Computed values

Formula  Case  Theory  Remark  Segregation energy from substitutional solution in bulk ruthenium (negative when the solute is bound) [eV]
molybdenum impurity at the (11-21)[1-100] symmetric tilt boundary in hexagonal close-packed ruthenium  Ru substitutional site, 3.2 Å off the boundary plane, 1 solute/0.84 nm²  r²SCAN  this method missed its lab check  -0.06